Computed values

1. Pt2FeNi (Imm2): PBEsol electronic density of states near the Fermi level (within about 0.2 eV) 0.974 states/eV per atom, mean carrier speed at the Fermi energy 2.793 10⁵ m/s, spin polarization near EF -43.42 %, largest local magnetic moment (spin contribution) 3.025 μ_B
2. Mn2Fe3Pt3 (R3m), at 3 GPa: MACE-MPA-0 (machine-learned potential) average volume per atom 13.5 Å³/atom
3. Mo3Co4Sn2 (P-3m1), +2.25% [1-100]/[0001] shear strain: HISS computed band gap 0.00 eV
4. MgBeGe2P4 (I-4), on the lattice of MgBeSi2P4: HSE06 computed band gap 1.84 eV